Simulation summary

Task: estimate the r2SCAN+rVV10 result for AgBa2Sb3 in Fmmm.
Answer: mean interband ε2 from 800 to 2500 nm 12

Task: estimate the r2SCAN result for Rh3VMg2 in Cmmm.
Answer: mean interband ε2 from 800 to 2500 nm 41

Task: estimate the r2SCAN result for Al9Rh2La in P6/mmm.
Answer: mean interband ε2 from 800 to 2500 nm 29

Task: estimate the r2SCAN result for InIr2Sr2Si in P4mm.
Answer: mean interband ε2 from 800 to 2500 nm 15

Task: estimate the r2SCAN result for Mg2Au6Sn in C2/m.
Answer: mean interband ε2 from 800 to 2500 nm 52

Q: What does r2SCAN give for GaMg2Si in P21/m?
A: The mean interband ε2 from 800 to 2500 nm is 6.4.

Q: What does r2SCAN give for MgSi in P-1?
A: The mean interband ε2 from 800 to 2500 nm is 24.

Task: estimate the r2SCAN result for Mo2V5Nb in I4/mmm.
Answer: mean interband ε2 from 800 to 2500 nm 36

Task: estimate the r2SCAN result for CuIr4Y5 in P4/mmm.
Answer: mean interband ε2 from 800 to 2500 nm 47

Task: estimate the r2SCAN result for Ca2AuGe2 in C2/m.
Answer: mean interband ε2 from 800 to 2500 nm 11

Task: estimate the r2SCAN result for Cu2LaSb2 in Cmcm.
Answer: mean interband ε2 from 800 to 2500 nm 24

Q: What does r2SCAN give for Ga2Ca2Si in C2/m?
A: The mean interband ε2 from 800 to 2500 nm is 18.

Task: estimate the r2SCAN result for CeLa4N5 in I4.
Answer: mean interband ε2 from 800 to 2500 nm 5.7

Task: estimate the r2SCAN result for YMgNiZn in F-43m.
Answer: mean interband ε2 from 800 to 2500 nm 35

Task: estimate the r2SCAN result for PdNb9As7 in P-6.
Answer: mean interband ε2 from 800 to 2500 nm 45

Task: estimate the r2SCAN result for Sc3Ru2Si4 in C2/m.
Answer: mean interband ε2 from 800 to 2500 nm 32